DFT results

formula & symmetry & case & functional & remark & result \\
\hline
Rb2WCl6 & C2/m & - & r2SCAN+U+rVV10 & - & mean combined spin moment of each W atom and the polarization it induces 2 μ_B \\
CuIrAsO$_{6}$ & No. 15 & - & r2SCAN+U & - & net magnetization 0.00 μB per atom \\
C11H8Cl2N2OZn & C2/c & - & r2SCAN+rVV10 & - & C 2p orbital occupancy per atom 2.7; occupied C 2p band center relative to the valence band maximum -4.94 eV; O 2p orbital occupancy per atom 4.6; occupied O 2p band center relative to the valence band maximum -3.02 eV; Cl 3p orbital occupancy per atom 5.7; occupied Cl 3p band center relative to the valence band maximum -1.03 eV \\
intermetallic Cr$_{3}$MnNi$_{12}$ & No. 123 & - & DFT-r2SCAN & - & average Bader volume per Cr atom 9.7 Å^3; average Bader volume per Mn atom 10.0 Å^3; average Bader volume per Ni atom 11.4 Å^3 \\
La4PtAg3 & Pmm2 & - & DFT-r2SCAN & elastically unstable & theoretical density 8.00 g/cm³ \\
Ti2RhGa & Cmmm & - & DFT-r2SCAN & - & real part of the relative permittivity at 633 nm 2.3; imaginary part of the relative permittivity at 633 nm 26 \\
cobalt indium antimonide (Co$_{4}$InSb$_{12}$) & No. 204 & - & DFT-r2SCAN & - & density of states at the Fermi energy including spin-orbit interaction 0.40 per eV per atom \\
FePd4Au3 & P4/mmm & - & DFT-r2SCAN & - & absorptive part of the interband relative permittivity at 3 eV 12; absorptive part of the interband relative permittivity at 5 eV 4.9 \\
rubidium terbium yttrium oxide (Rb$_{3}$Tb$_{2}$YO$_{6}$) & No. 12 & - & DFT-r2SCAN & - & energy separation between the two highest valence bands 0.00 eV \\
yttrium ruthenium platinum germanide (YRuPtGe$_{2}$) & No. 119 & recoil-free γ-ray resonance absorption by ruthenium-99 & DFT-r2SCAN & - & isomer shift at Ru nuclei with respect to a metallic Ru absorber -0.56 mm/s; e²qQ for Ru -0.33 mm/s; V$_{zz}$ at the Ru nucleus -4.26 ×10²¹ V/m²; asymmetry parameter of the electric field gradient at Ru 0.00 \\
intermetallic Ba$_{4}$Zn$_{2}$Ga & No. 166 & - & DFT-r2SCAN & - & maximum ρλ over the transport axes 37.9 ×10⁻¹⁶ Ω m²; charge-current spin polarization P$_{j}$ -11 % \\
In4Ge & C2/m & - & DFT-r2SCAN & - & enthalpy of formation 0.11 eV/atom \\
barium zirconium selenide (Ba$_{4}$ZrSe$_{6}$) & No. 167 & - & r2SCAN+rVV10 shifted to the HSE06 gap & - & n(0) 2.50; ε$_{∞}$ 6.25; refractive index at 589 nm 2.83; static electronic birefringence 0.012; birefringence at 589 nm 0.024; absorption threshold for vertical transitions at α = 1 μm⁻¹ 2.37 eV \\
intermetallic BaAgGa & No. 12 & - & DFT-r2SCAN & - & energy width ΔE of the hyperbolic window 0.00 eV; avg. Im ε$_{inter}$ for λ from 800 to 2500 nm 31 \\
NiMn5(PO4)6 & R3 & - & r2SCAN+U & - & stiffness coefficient c$_{11}$ 174 GPa; stiffness coefficient c$_{12}$ 34.4 GPa; stiffness coefficient c$_{13}$ 73.9 GPa; stiffness coefficient c$_{33}$ 216 GPa; stiffness coefficient c$_{44}$ 62.5 GPa; stiffness coefficient c$_{14}$ -2.9 GPa \\
strontium aluminum germanide (Sr$_{2}$AlGe) & No. 11 & - & DFT-r2SCAN & - & real part of the relative permittivity at 633 nm 5.5; imaginary part of the relative permittivity at 633 nm 15 \\
intermetallic Ta$_{4}$Nb$_{3}$W$_{2}$ & No. 12 & - & DFT-r2SCAN & - & R at λ = 450 nm 50 %; R at λ = 550 nm 51 %; R at λ = 633 nm 52 %; R at λ = 650 nm 52 % \\
C$_{12}$H$_{11}$ClO & No. 9 & - & r2SCAN+rVV10 shifted to the HSE06 gap & - & absorption threshold for vertical transitions at α = 1 μm⁻¹ 2.89 eV; calculated E$_{onset}$ − E$_{g}$ 0.00 eV; absorption threshold for vertical transitions at α = 10 μm⁻¹ 3.15 eV; direct contribution to the absorption coefficient at 589 nm 0.00 per μm; theoretical maximum power conversion efficiency of a 0.5 μm thick solar cell from direct absorption 5.9 % \\
rhodium chromium germanide (Rh$_{2}$CrGe) & No. 139 & - & DFT-r2SCAN & - & V$_{zz}$ at the Ge nucleus -0.49 ×10²¹ V/m²; asymmetry parameter of the electric field gradient at Ge 0.00; Ge quadrupolar coupling constant C$_{Q}$ (absolute value) 2.32 MHz; position of the highest-frequency peak in the germanium NQR spectrum 0.386 MHz \\
ordered NiPtSn$_{0.5}$Si$_{0.5}$ & No. 99 & - & DFT-r2SCAN & - & absorption cross section per unit volume of a small sphere in water from 400 to 700 nm 14 μm²/μm³; absorption cross section per unit volume of a small sphere in water from 700 to 1350 nm 4.5 μm²/μm³ \\
HfTi4Ni & P4/mmm & - & DFT-r2SCAN & - & average QTAIM charge of Hf -0.35 e; average QTAIM charge of Ti 0.53 e; average QTAIM charge of Ni -1.46 e \\
nickel manganese selenide (NiMn$_{2}$Se$_{3}$) & No. 11 & - & r2SCAN+rVV10 & - & stiffness coefficient c$_{11}$ 53.2 GPa; stiffness coefficient c$_{12}$ 22.0 GPa; stiffness coefficient c$_{13}$ 21.4 GPa; stiffness coefficient c$_{22}$ 107 GPa; stiffness coefficient c$_{23}$ 22.4 GPa; stiffness coefficient c$_{33}$ 92.9 GPa \\
Ca$_{10}$(PO$_{4}$)$_{6}$Te & No. 147 & - & DFT-r2SCAN & - & energy separation between the two highest valence bands 0.00 eV \\
Rb$_{4}$P$_{21}$I & No. 63 & - & DFT-r2SCAN & - & r2SCAN-calculated gap in the absence of spin-orbit effects 1.39 eV \\